{"compound": "gallium arsenide GaAs", "system": "Si_As-Ga_As associate, charge -1, atom: As with 4 Ga at 2.42 to 2.46 Å, 4.0 Å from the defect", "method": "HSE06 ΔSCF on r2SCAN geometries", "remark": "such values missed their lab check; one k-point can split like atoms by about 0.3 eV", "As 3d core-level binding energy shift from the defect-free crystal [eV]": -0.41}
{"compound": "zinc-blende AlAs", "space_group": "F-43m", "system": "Si on Al's site next to a vacancy of Al, charge -2, atom: As with 1 Si at 2.33 Å and 2 Al at 2.46 Å, 2.3 Å from the defect", "method": "r2SCAN ΔSCF", "remark": "such values missed their lab check; one k-point can split like atoms by about 0.3 eV", "As 3d core-level binding energy shift from the defect-free crystal [eV]": -0.87, "As 3d BE shift due to initial-state effects, relative to the perfect lattice [eV]": -0.80, "final-state contribution to the As 3d core-level shift relative to the perfect crystal [eV]": -0.07}